Simulation summary

Q: What does PET-OMAD-S (machine-learned potential) give for orthorhombic Ta₂O₅ (space group Cmmm) (under uniaxial strain of -2% in the [010] direction)?
A: The E(ε) − E(0) is 4.381 meV per atom and the uniaxial stress (+ tensile, − compressive) is -5.154 GPa.

Task: estimate the Tersoff (force field) result for hexagonal ordered Ge₀.₇₅Si₀.₂₅ (space group P6₃mc) (-2.4% biaxial (0001) strain at constant perpendicular cell length).
Answer: E(ε) − E(0) 17.30 meV per atom and average in-plane stress (tensile positive) -5.539 GPa

Q: What does PET-OMat-S+D3(BJ) (machine-learned potential) give for In2GaAl3P2N4 (space group P1) (+2.4% biaxial strain in the (001) plane)?
A: The E(ε) − E(0) is 12.05 meV per atom and the average in-plane stress (tensile positive) is 5.441 GPa.

Task: estimate the GGA-PBEsol result for CrW3C2N2 (space group Fmm2) (+2.4% biaxial strain in the (001) plane, other dimensions held) (remark: doubtful).
Answer: E(ε) − E(0) 33.67 meV per atom

Task: estimate the PET-OMat-S (machine-learned potential) result for Si4C3Ge (space group Amm2) (+2% uniaxial strain along [001], other dimensions held).
Answer: E(ε) − E(0) 4.205 meV per atom and uniaxial stress (+ tensile, − compressive) 5.181 GPa

Q: What does PET-OMat-S (machine-learned potential) give for monoclinic InGaPAs (space group Pm) ((100) biaxial strain, ε = -1.5%)?
A: The E(ε) − E(0) is 4.797 meV per atom and the average in-plane stress (tensile positive) is -2.077 GPa.

Q: What does PET-OMat-S (machine-learned potential) give for trigonal Si₂CGe (space group P3m1) ((11-20) biaxial strain, ε = +1.6%)?
A: The E(ε) − E(0) is 5.406 meV per atom and the average in-plane stress (tensile positive) is 3.237 GPa.

Q: What does MACE-MPA-0 (machine-learned potential) give for orthorhombic FeCoB (space group Fmmm) (+1.6% biaxial (100) strain at constant perpendicular cell length)?
A: The E(ε) − E(0) is 7.670 meV per atom and the average in-plane stress (tensile positive) is 8.376 GPa.

Task: estimate the MACE-MPA-0 (machine-learned potential) result for rhombohedral LiErSe₂ (space group R-3m) (+2.4% biaxial (0001) strain at constant perpendicular cell length).
Answer: E(ε) − E(0) 9.313 meV per atom and average in-plane stress (tensile positive) 2.572 GPa

Q: What does PBE+D3 give for tetragonal ZnIn₂Te₄ (space group I-4) ((001) biaxial strain, ε = -1.6%)?
A: The E(ε) − E(0) is 2.441 meV per atom and the average in-plane stress (tensile positive) is -0.751 GPa.

Task: estimate the PET-OMAD-S (machine-learned potential) result for orthorhombic ordered Hf₀.₂₅Ti₀.₇₅N (space group Cmmm) ((001) biaxial strain, ε = -1%).
Answer: E(ε) − E(0) 3.049 meV per atom and average in-plane stress (tensile positive) -5.027 GPa

Task: estimate the PET-OMat-S (machine-learned potential) result for tetragonal MnCoPd₃Ni₃ (space group P4mm) (under uniaxial strain of +1% in the [001] direction).
Answer: E(ε) − E(0) 0.445 meV per atom and uniaxial stress (+ tensile, − compressive) 1.130 GPa

Q: What does MACE-MPA-0 (machine-learned potential) give for tetragonal Pt₂CuAl (space group P4/mmm) (under uniaxial strain of +1.2% in the [001] direction)?
A: The E(ε) − E(0) is 0.806 meV per atom and the uniaxial stress (+ tensile, − compressive) is 1.539 GPa.

Task: estimate the GGA-PBEsol result for α-Ga2O3 (space group R-3c) (-1.5% uniaxial strain along [1-100]).
Answer: E(ε) − E(0) 2.025 meV per atom and uniaxial stress (+ tensile, − compressive) -4.295 GPa

Task: estimate the PET-OMAD-S (machine-learned potential) result for Na2ZrWS4 (space group P-6m2) (+1.5% biaxial strain in the (11-20) plane).
Answer: E(ε) − E(0) 2.968 meV per atom and average in-plane stress (tensile positive) 1.742 GPa

Task: estimate the PET-OMAD-S (machine-learned potential) result for cubic BaSnO₃ ((110) biaxial strain, ε = +2.4%).
Answer: E(ε) − E(0) 14.19 meV per atom and average in-plane stress (tensile positive) 6.470 GPa

Q: What does GGA-PBE give for tetragonal Sr₂AgGaO₄ (space group P4/mmm) (strained +3% in shear between [110] and [001])?
A: The E(ε) − E(0) is 0.658 meV per atom and the shear stress τ is 0.453 GPa.

Task: estimate the r²SCAN+D3(BJ) result for monoclinic In₇GaTe₄Se₄ (space group Pm) (under uniaxial strain of -2% in the [100] direction).
Answer: E(ε) − E(0) 2.272 meV per atom and uniaxial stress (+ tensile, − compressive) -1.102 GPa

Q: What does GGA-PBEsol give for HfZrO4 (space group Pmmn) (+0.75% biaxial strain in the (001) plane)?
A: The E(ε) − E(0) is 2.038 meV per atom and the average in-plane stress (tensile positive) is 4.338 GPa.

Task: estimate the GGA-PBEsol result for Si2GeO6 (space group C2) (-3% biaxial strain in the (001) plane).
Answer: E(ε) − E(0) 6.551 meV per atom and average in-plane stress (tensile positive) -2.550 GPa

Task: estimate the LDA result for rutile HfO2 (space group P42/mnm) (+1.2% biaxial strain in the (001) plane).
Answer: E(ε) − E(0) 4.154 meV per atom and average in-plane stress (tensile positive) 4.691 GPa

Q: What does PET-OMat-S (machine-learned potential) give for rhombohedral Ta₄CrC₅ (space group R-3m) ((10-10) biaxial strain, ε = -0.5%)?
A: The E(ε) − E(0) is 0.874 meV per atom and the average in-plane stress (tensile positive) is -2.641 GPa.

Task: estimate the GGA-PBEsol result for Ge3Si3N8 (space group P-6) (-1.2% biaxial strain in the (0001) plane).
Answer: E(ε) − E(0) 4.770 meV per atom and average in-plane stress (tensile positive) -5.655 GPa

Task: estimate the PET-OMAD-S (machine-learned potential) result for a sheet of GeSb2Te4 (-0.5% uniaxial strain in its plane, at right angles to a shortest lattice vector).
Answer: E(ε) − E(0) 0.082 meV per atom and uniaxial stress (tension positive) -0.238 N/m

Q: What does rev-vdW-DF2 give for GeBi4Te7 (space group P-3m1) (+3% biaxial strain in the (0001) plane)?
A: The E(ε) − E(0) is 11.19 meV per atom and the average in-plane stress (tensile positive) is 1.758 GPa.

Task: estimate the r²SCAN+SOC result for ZrO2 (space group P42/nmc) (-1.5% biaxial strain in the (001) plane).
Answer: E(ε) − E(0) 9.392 meV per atom and average in-plane stress (tensile positive) -9.056 GPa

Task: estimate the MACE-MPA-0 (machine-learned potential) result for hexagonal Pt₄GeV (space group P-6m2) ((0001) biaxial strain, ε = -2.4%).
Answer: E(ε) − E(0) 18.98 meV per atom and average in-plane stress (tensile positive) -8.231 GPa

Task: estimate the GGA-PBEsol result for monoclinic ordered Sn₀.₄Si₀.₆ (space group Cm) ((001) biaxial strain, ε = -1%).
Answer: E(ε) − E(0) 1.930 meV per atom and average in-plane stress (tensile positive) -1.236 GPa

Task: estimate the PET-OMat-S (machine-learned potential) result for rhombohedral Bi₂RuFeO₆ (space group R3) (-1.5% biaxial (0001) strain at constant perpendicular cell length).
Answer: E(ε) − E(0) 6.155 meV per atom and average in-plane stress (tensile positive) -5.146 GPa

Task: estimate the GGA-PBEsol result for Si2N2O (space group Cmc21) (-1.2% biaxial strain in the (001) plane).
Answer: E(ε) − E(0) 3.647 meV per atom and average in-plane stress (tensile positive) -3.660 GPa

Task: estimate the CHGNet 0.3.0+D3(BJ) (machine-learned potential) result for CdGa2SnO6 (space group P-3m1) (-2% biaxial strain in the (0001) plane).
Answer: E(ε) − E(0) 6.437 meV per atom and average in-plane stress (tensile positive) -4.071 GPa

Q: What does GGA-PBEsol give for orthorhombic MoReS₂Te₂ (space group Imm2) (+2% biaxial (001) strain at constant perpendicular cell length)?
A: The E(ε) − E(0) is 7.537 meV per atom and the average in-plane stress (tensile positive) is 2.742 GPa.